Calculated properties

According to PBEsol, PdGa2 in Fm-3m, No. 225 has a density of states within about 0.2 eV of the Fermi level of 0.372 states/eV per atom, a mean Fermi velocity of 10.95 10⁵ m/s, a shear modulus (Hill average) of 18.62 GPa, a Young's modulus (Hill average) of 52.85 GPa, an elastic constant C11 of 125.9 GPa and an elastic constant C12 of 100.5 GPa.